Simulation summary

Q: What does DFT (PBEsol) give for Nb4CN3 (P3m1)?
A: The compression modulus is 327 GPa.

Task: estimate the r2SCAN meta-GGA result for Sc2TcBe (Fm-3m).
Answer: compression modulus 112 GPa

Task: estimate the r²SCAN+U result for TlCu3O2 (F-43m).
Answer: compression modulus 13 GPa

Task: estimate the r2SCAN meta-GGA result for Zr3TiNbBeB9 (P3m1).
Answer: compression modulus 243 GPa

Q: What does r2SCAN meta-GGA give for Ta5NiGa3 (P6_3/mcm)?
A: The compression modulus is 198 GPa.

Q: What does r2SCAN meta-GGA give for RhSnSbO6 (P4_2nm)?
A: The compression modulus is 223 GPa.

Task: estimate the r2SCAN meta-GGA result for BaNd3CuTe4 (R3m).
Answer: compression modulus 51 GPa

Q: What does r²SCAN+U+rVV10 give for Fe4Sb2O(CO2)2F20 (P1)?
A: The compression modulus is 15 GPa.

Q: What does r²SCAN+rVV10 give for Mg2Cd8Sb3As17 (C2)?
A: The compression modulus is 44 GPa.

Task: estimate the r²SCAN+rVV10 result for BiSiTe3 (R-3).
Answer: compression modulus 24 GPa

Q: What does r²SCAN+D4 give for Pt2Te3 (P6_3/mmc)?
A: The compression modulus is 64 GPa.

Task: estimate the r²SCAN+rVV10 result for InSbS (Pbam).
Answer: compression modulus 24 GPa